First-principles data

ZnHgCdMgSe4 (Pm, no. 6)
functional: PBEsol
polycrystalline shear wave velocity: 1.739 km/s
Θ_D (elastic): 196.0 K

Pb3CdS3Se (R3m, no. 160)
functional: PET-MAD-S 1.6 (machine-learned potential)
second-order elastic constant C44: 31.19 GPa
Poisson's ratio (Voigt–Reuss–Hill average): 0.335
aggregate compressional wave velocity V_P: 3.439 km/s
polycrystalline shear wave velocity: 1.714 km/s
Θ_D (elastic): 194.2 K

Al2GaZr (I4/mmm, no. 139), at p = 20 GPa
functional: WC
calculated energy band gap: 0.00 eV

MgAgCaSi2 (I-4m2, no. 119)
functional: SCAN
D(E) averaged from about 0.2 eV below to about 0.2 eV above E_F: 0.183 states/eV per atom

AlB4P3As2 (R3m), at 1.5 GPa
functional: GFN1-xTB (tight binding)
volume per atom: 14.0 Å3/atom

ZrScN (P-6m2, no. 187)
functional: HSE06
formation energy: -1.33 eV atom⁻¹

PdNiGa2 (P4/mmm)
functional: r²SCAN
formation energy: -0.45 eV atom⁻¹

AgCuBeGeSe4 (I-4, no. 82)
functional: PBEsol
remark: without LO-TO splitting
top zone-centre optical mode: 486 cm^-1